Calculated properties

Formula  System  Theory  Remark  Result
Co$_{2}$(CO)$_{8}$/SiH$_{2}$Cl$_{2}$ thermal ALD of CoSi$_{2}$ (Co$_{2}$(CO)$_{8}$ dosed first) on Co/Si-terminated CoSi$_{2}$(110)  doses: 10 Pa for 2 s then 100 Pa for 10 s, with 5 s purges  a mean-field microkinetic model on RPBE//rev-vdW-DF2 (worse than guessing on published processes)  this model missed its lab check; growth from the precursor alone may be false; the model has no sink for the precursor's carbon, so any that stays limits growth; some by-products' volatility is assumed; saturation is unsure, as dense layers rebuild the surface; no growth of CoSi2, with solid C favoured; that may be false, as this functional puts deposition too far uphill; not yet steady  net Co growth per cycle at 300 °C 0.045 atoms/nm²; net Si growth per cycle at 300 °C 0.00 atoms/nm²
thermal ALD of Co on Co(0001) from Co(CO)3(NO), then HCHO  doses: 10 Pa for 2 s then 100 Pa for 10 s, with 5 s purges  a mean-field microkinetic model on RPBE//rev-vdW-DF2 (worse than guessing on published processes)  this model missed its lab check; the model has no sink for the precursor's carbon, so any that stays limits growth; saturation is unsure, as dense layers rebuild the surface; no growth of Co; that may be false, as this functional puts deposition too far uphill  net Co growth per cycle at 200 °C 0.080 atoms/nm²